Compound  Symmetry  System  Method  Average electron effective mass [m_e]
Cs2S3  Cmc21, orthorhombic  -  GGA-PBE  0.65
ordered GaSe0.5S0.5  -  two-dimensional crystal, uniaxial strain of +2% parallel to the shortest primitive vector, no Poisson relaxation  PBE+D3(BJ)  0.19